crystal  case  method  remark  result
dimerized Si(100)-(2×1) with one terminal Si-Cl bond per dimer atom  etch step (*Si)2(*SiCl)SiCl + H2O(g) → (*Si)2SiCl(OH) + *SiHCl (H2O breaking the Si-Si dimer bond), computational cell spanning 1.18 nm² in the surface plane  HSE06-D3(BJ)//r²SCAN+rVV10  not checked against measurements  binding energy of the reactant to the surface (negative if bound) -0.08 eV; energy change on forming the product from the separated reactants -0.15 eV
α-cristobalite SiO2(101) with 4.9 single silanols per nm²  etch step (*O)3SiCl + Cl2(g) → (*O)2SiCl2 + *OCl (Cl2 breaking the Si-O back bond), 1.63 nm² cell  HSE06-D3(BJ)//r²SCAN+rVV10  not checked against measurements  binding energy of the reactant to the surface (negative if bound) -0.36 eV; energy change on forming the product from the separated reactants 2.11 eV; E(product) − E(separated reactants) at the best site found 2.02 eV